Crystal; Symmetry; Case; Theory; Remark; Result
Zr4Al3; P6/mmm; interstitial C next to a vacancy of Al, in a hole beside the vacant site; r2SCAN + defect scattering theory; not checked against measurements; "isotropic average of the dilute-limit defect resistivity per at.% 54.6 μΩ cm per at.%; dρ_0,a/dc (c → 0) 71.4 μΩ cm per at.%; dilute-limit defect resistivity per at.% for current along c 20.8 μΩ cm per at.%"
vitreous GeSe2; -; one CO molecule, energetically preferred site in one glass model, centered 3.2 Å from the nearest atom of the unperturbed network, closest approach C–Se at 3.22 Å; rev-vdW-DF2 on r2SCAN+rVV10 geometries; "not checked against measurements; a learned potential made the glass"; solution energy E_sol (gas-phase reference, negative = bound) -0.20 eV
hydroxylated monoclinic HfO2(-111), with 2.3 terminal OH and 2.3 bridging OH per nm²; -; "reaction O-H* + O-Zr(C5H5)(NMe2)2* → (O)2Zr(C5H5)(NMe2)* + HNMe2 (later ligand exchange; following O-H* + ZrCp(NMe2)3 → O-Zr(C5H5)(NMe2)2* + HNMe2; the grafted Zr is bonded to two O of the surface), 1.31 nm² cell"; r2SCAN+rVV10; not checked against measurements; "reaction energy to the separated products 1.45 eV; E_rxn to the isolated products, best site sampled 0.97 eV; reaction energy ΔE before by-product desorption, products adsorbed 0.82 eV; E_des of the gaseous product 0.63 eV"
cyclic CH2CH2CH2CH2CH2CH2 adsorbed on the Pt(111) surface; -; -; detailed balance with unit sticking on rev-vdW-DF2; this method missed its lab check on binding energies; "log₁₀ of the desorption rate coefficient in s⁻¹ at 200 °C 7.3; log₁₀ of the desorption rate coefficient in s⁻¹ at 300 °C 8.7; log₁₀ of the desorption rate coefficient in s⁻¹ at 400 °C 9.7"
nickel monosilicide (NiSi); Pnma; migration of the I interstitial, I on the Si site with that atom kicked out in the ground state, along the fastest diffusion direction, [010], at 1 bar I2, assuming a dilute solution and no compound formation; PBEsol + harmonic transition-state theory on rescaled r2SCAN geometries and vibrations; "not checked against measurements; the lowest interstitial has a host atom off its site, which may take a high barrier to reach; the small cell strains the interstitial, raising its energy; the small cell strains the saddle, raising its energy; one saddle of the network is mostly a move of host atoms, with an assumed prefactor"; "log₁₀ of the permeability Φ (atoms m⁻¹ s⁻¹) at 100 °C -94.8; log₁₀ of the permeability Φ (atoms m⁻¹ s⁻¹) at 400 °C -44.9; log₁₀ of the permeability Φ (atoms m⁻¹ s⁻¹) at 800 °C -21.7"
amorphous Ga-Zn oxide (Ga:Zn = 5:1); -; "Ga atom (neighbours O at 1.84, 1.85, 1.88 and 1.90 Å; nearest metal Ga at 3.08 Å; 4.25 Å from the defect) at an O vacancy holding one H (charge 0; as H on metal; the missing O was bonded to 2 Ga and 2 Zn; nearest metals Zn at 1.8 Å, Ga at 1.9 Å, Ga at 2.0 Å, Zn at 2.2 Å and Ga at 3.3 Å)"; LAK on r2SCAN geometries; "a learned potential made the glass; it may ionize in a larger cell; this form is never the stable one in HSE06"; "s-orbital spin population in the atom's PAW sphere 0.005 electrons; p contribution to the atom's net spin in its projector augmented-wave (PAW) sphere 0.003 electrons; d-orbital spin population in the atom's PAW sphere 0.001 electrons"
gas-phase abstraction process Al(CH3CH(CH3)O)(CH3)2 + CF3 → Al(CH3C(CH3)O)(CH3)2 + CHF3; -; -; r2SCAN-D4//ωB97X-D3(BJ); the same calculation in ωB97M-V missed its lab check on activation energies; enthalpy of activation at 298 K (doublet pathway, from separated reactants) -14.5 kJ/mol
the reaction SiH3OC(CH3)(CHC(CH3)(O))* → acac* + SiH3* on Ru(10-11); -; acac: acetylacetonate; r2SCAN+rVV10//rev-vdW-DF2; "the same calculation in rev-vdW-DF2 missed its lab check; a lower, chelated state may have been missed; the path may rise further; it probably has a faster way to split; only an estimate, as no saddle converged"; ETS − EIS, with the adsorbed reactant as initial state 0.07 eV
O interstitial at the SiO2/Si0.5Ge0.5(001) interface (Si0.5Ge0.5 strained to Si); -; in Si0.5Ge0.5, 0.1 Å from interface 1, bonds to 2 Si in charge state 0, to 2 Si in charge state -2; HSE; one site in one model; "total spin magnetisation in charge state 0 0.00 μ_B; d(O–Si), shortest bond of the O atom, q = 0 1.614 angstrom; IAO partial charge on O (charge state 0) -0.90 e"
beta-Ga2O3; C2/m; Se on O's site, on the O site with 4 Ga neighbours at a mean 2.01 Å, net spin 0 μB at charge +6 and 1 μB at charge +5; DD-r2SCAN; "it has rearranged away from the named sites; one charge is never the lowest (negative U); an unsure charge correction; the host also self-traps holes; such barriers missed their lab check, and real ones can be far lower"; ΔEb for hole capture, q = +5 (classical, from potential energy curves along the configuration coordinate) 0.03 eV
amorphous In-Ga-Zn oxide (In:Ga:Zn = 2:1:3); -; "O atom (bonded to 2 In and 2 Zn; 3.56 Å from the defect) at interstitial H (charge -1; as a hydroxyl; nearest metals Zn at 2.4 Å, Zn at 2.5 Å, Ga at 2.5 Å, In at 2.8 Å and Ga at 3.0 Å)"; r²SCAN; "not checked against measurements; a learned potential made the glass; metals trap two of the electrons, and in HSE06 such forms are almost never as stable as charge +1; includes a lasting rearrangement of the glass; without the cell's charged background, about 0.2 eV higher per unit of positive charge; with the core hole its sign may differ"; "initial-state O 1s core-level binding energy shift relative to the O average in the defect-free film -0.01 eV; ΔEB(O 1s, initial state) with respect to the same site in the defect-free cell -0.01 eV"
the first transition state in the aqueous cleavage of the Si-Si bond of SiH2F-SiH3 (a cluster model of silicon) by water (helped by H3PO4); -; "3 further explicit waters, etchant at 1 mol/L, associative path; at this point: Si-O forms and H transfer"; B3LYP-D4/C-PCM; -; "distance between the central Si and the leaving Si 2.344 angstrom; magnitude of the imaginary vibrational frequency 166 1/cm; length of the partially formed Si-O bond 1.912 angstrom; ∠(incoming group···central atom–leaving group) 106 deg"
α-cristobalite SiO2(101) with 4.9 single silanols per nm²; -; reaction O-H* + CoCp(CO)2 → O-Co(CO)2* + CpH (first ligand exchange), 1.63 nm² cell; r2SCAN+rVV10; -; "zero-point energy correction to the activation energy from the adsorbed state -0.08 eV; zero-point energy correction to the transition-state energy relative to the separated reactants -0.08 eV; ZPE shift of the initial-state adsorption energy (before reaction) 0.01 eV; zero-point vibrational contribution to the energy of reaction, from isolated reactants to isolated products -0.10 eV"
4H-carborundum; -; defect pair of Si-site Al and Si-site vanadium, 4H polytype, charge -1, spin 1/2, on the hexagonal site of Si and the quasi-cubic site of Si, about Cs symmetry, nucleus: Si with 4 C at 1.86 to 1.89 Å, 3.1 Å from the atom with the most spin, mean of 4 alike; r2SCAN on HSE06 geometries; -; Voronoi atomic spin population ρ 0.009 electrons
diamond-cubic Ge; Fd-3m; P on Ge's site next to P on Ge's site, net spin 1 μB at charge +1 and 0 μB at charge 0; DD-r2SCAN + one-dimensional multiphonon theory with HSE06 coupling; "the pair isn't bound at some charges; other routes probably dominate; depends on where the coupling is taken; such values missed their lab check badly, and real capture can be far faster"; direct non-radiative multiphonon capture cross-section for holes at 300 K, defect initially in charge state 0 1.7e-21 cm²
H-terminated Si(001)-(2×1) except at the reaction site; -; reaction GeH3C4H9(g) → GeH2C4H9* + H* (dissociative adsorption) at neighbouring atoms of two dimers in one row (bare Si and bare Si), lateral cell area of 2.36 nm²; rev-vdW-DF2//r2SCAN+rVV10; not checked against measurements; "adsorption energy of the reactant before it reacts (negative values mean binding) -0.71 eV; product energy referenced to the separated reactants -2.78 eV"
reactant complex of the gas-phase reaction Mo(MeCp)(CO)2(NO) + Si(NH2)4 → Mo(NHSi(NH2)3)(CO)2(NO) + MeCpH; -; "singlet; second reactant: a molecular model of an amino group; surface modeled: silicon nitride; MeCpH: 1-methylcyclopentadiene"; PW6B95-D3(BJ)//ωB97X-D3(BJ); not checked against measurements; H_rel (298 K, separated reactants as zero) -22.0 kJ/mol
aqueous-phase reaction SiF3-Si(SiH3)2GeH3 + HF2⁻ (Si–Si cleavage, SiGe cluster model); -; microsolvated by 3 extra waters, 1 mol/L etchant, associative route; ωB97M-V/SMD//B3LYP-D4; this method missed its lab check; "electronic energy of the 4th TS (H is transferred) minus the sum of the electronic energies of the isolated reactants -69.6 kJ/mol; ΔEel(separated reactants → product complex) -215.5 kJ/mol"
gaseous Ru(CO)2(tBu-dad)⁻; -; anion of: dicarbonyl(1,4-di-tert-butyl-1,4-diazabutadiene)ruthenium; ωB97M-V//ωB97X-D3(BJ); -; ground-state 2S + 1 value 2
interface model of monoclinic HfO2(001) on a-SiO2; -; "O atom (bonded to 2 Si at 1.62 to 1.65 Å with an angle of 109°; 5.3 Å from the defect's centre; 2.0 Å into the amorphous SiO2 from the interface) at an O vacancy (charge 0; 6.2 Å into the amorphous SiO2 from the interface) in a stack"; HSE06 ΔSCF; "atoms' shifts narrowly missed their lab check; one small model of the interface"; O 1s core-level shift relative to the same atom in the defect-free structure -0.02 eV
heavily Ti-doped α-Ga2O3 (R-3c), [Ti] = 6.5×10²⁰ cm⁻³ (1.56% of Ga sites); -; periodic neutral doping, host r2SCAN lattice, site symmetry 1, without spin-orbit coupling; r²SCAN; "not checked against measurements; another form is close in energy, and other methods may prefer it; dopant states pin the Fermi level, so the carrier count is an estimate"; "doping-induced valence band edge shift (aligned at the host cores) -0.009 eV; spectral weight retained by the valence band edge 99 %; Ti share of the VB edge 0.1 %; spin splitting at the top of the valence band (E_minority − E_majority) 0.001 eV; ΔE_CBM (doped minus undoped, host cores aligned) 0.051 eV; unfolded spectral weight of the conduction band minimum 99 %"
SiHBr3* → SiHBr2* + Br* on Si-terminated HfSi(210) (b < c < a); -; -; harmonic transition-state theory on RPBE//rev-vdW-DF2; "the barrier may be too low, as DFT didn't follow the whole path; it probably has a faster way to split"; "decadic logarithm of the forward rate coefficient in s⁻¹ at 200 °C 11.7; decadic logarithm of the forward rate coefficient in s⁻¹ at 300 °C 11.8; decadic logarithm of the forward rate coefficient in s⁻¹ at 400 °C 11.9; log10(k_rev/s⁻¹) at 300 °C, per site at unit coverages 2.9; log10 γ at 300 °C, γ = reaction probability per gas-surface collision 0.0"
Al(CH3)3Br* → Al(CH3)3* + Br* on the Al-terminated D0₂₃ ZrAl3(110) surface; -; -; harmonic transition-state theory on rev-vdW-DF2; "this method missed its lab check on barriers; only an estimate, as no saddle converged"; "decadic logarithm of the forward rate coefficient in s⁻¹ at 200 °C 11.1; decadic logarithm of the forward rate coefficient in s⁻¹ at 300 °C 11.2; decadic logarithm of the forward rate coefficient in s⁻¹ at 400 °C 11.4; log10(k_rev/s⁻¹) at 300 °C, per site at unit coverages 7.0"
bare diamond(100), with symmetric dimers (2×1); -; Cl atom (bonded to C of the surface) of reacted BCl3 (split into BCl2 (on C) and Cl (on C)), coverage 0.99 per nm²; HSE06 ΔSCF on r2SCAN+rVV10 geometries; "its lab check passed, but had no case like this; other products may be lower"; Cl 2p3/2 core-level binding energy (CLBE, from the surface's pre-adsorption vacuum level, aligned to one measured peak) 205.17 eV
the reaction SiH2Cl2* → SiHCl2* + H* on Si-terminated PtSi(011) (axes b < a < c) precovered with 17.7 Pt per nm²; -; 1.58 nm² cell; optB88-vdW//rev-vdW-DF2; "the same calculation in rev-vdW-DF2 missed its lab check on clean surfaces' barriers; an adsorbed state may be short-lived"; reverse barrier height, Eb,rev, from products at infinite separation on the surface 1.23 eV
product complex of the gas-phase ligand exchange Cu(dmap)2 + AlCl3 → Cu(dmap)Cl + Al(dmap)Cl2; -; "doublet; dmap: 1-dimethylamino-2-propoxide"; ωB97X-D3(BJ); -; "aluminum–oxygen distance for the bond that the reaction forms 1.82 angstrom; Al-O MBO (bond formed on reaction) 1.15"
sapphire (aluminum(III) oxide); -; Ca_Al-Mg_Al complex, charge -1, spin 1/2, about C1 symmetry, nucleus: Ca with 6 O at 2.08 to 2.33 Å, part of the defect, 2.12 Å from the atom with the most spin; DD-PBE0 on HSE06 geometries; -; "eQV_zz/h for ⁴³Ca -4.96 MHz; Voronoi atomic spin population ρ 0.018 electrons"
WC-type tantalum(III) nitride; -; diffusion of Ta-site Ni via Ta vacancies, path: the lowest for long-range travel within one plane; GGA-PBEsol; "a rival form or path lies close; not checked against measurements"; "migration volume (positive if pressure raises the barrier) 1.3 Å³; ∂Em/∂ε_biax in the (001) plane, tensile strain positive -192 meV/%; lowest (signed) strain coefficient of the migration energy among orientations, under uniaxial tension along [100] -115 meV/%; maximum strain derivative of the migration barrier over orientations, uniaxial stress along [100] (tensile strain positive) 26 meV/%"
monoclinic zirconium(IV) oxide; -; Rh_Zr, charge +2, spin 3/2, about C1 symmetry, nucleus: O with 1 Rh at 1.91 Å and 2 Zr at 2.11 to 2.19 Å, 1.91 Å from the atom with the most spin, mean of 2 alike; PBEsol on HSE06 geometries; a lower, rearranged state exists; "¹⁷O Fermi contact term -2.66 MHz; anisotropic ¹⁷O hyperfine coupling constant b (A∥ = a + 2b) -5.71 MHz; ¹⁷O CQ -5.59 MHz; Voronoi atomic spin population ρ 0.143 electrons"
a CuInP2S6-type monolayer of AgAlP2Se6; -; in a form with no polar shift, on the polar form's lattice; r²SCAN; "not checked against measurements; it has no polar well"; energy measured from the polar state -0.01 meV per 10-atom cell
W in place of one Ti atom 1.0 Å below the Si-terminated C49-TiSi2(021) surface; -; axes a < c < b; BEEF-vdW on rescaled rev-vdW-DF2 geometries; "the same calculation in rev-vdW-DF2 missed its lab check on pure metals; the real surface would probably be partly covered by its own adatoms"; "W-for-Ti substitution energy vs. solid tungsten and titanium 1.09 eV; E_seg (vs. equivalent site 4.5 Å deep, negative when this site is preferred) -0.38 eV"
reaction Al(CH3)* → Al* + CH3* on Al-terminated Al3Ta(110) precovered with 9.3 C per nm²; -; lateral cell area: 1.4 nm²; rev-vdW-DF2; "the layer has a lower arrangement that the search missed; the surface itself rearranges; counts from the reactant's rearranged layer; the top may be too high, as its layer is in a higher form than the reactant's; the search may have missed a lower arrangement of the layer; may include a further rebuilding of the surface"; "Al-C separation at the saddle point for the dissociating bond 2.56 angstrom; modulus of the imaginary harmonic frequency of the transition structure on a rigid slab 66 1/cm; ZPE(TS) − ZPE(reactant state) -0.02 eV"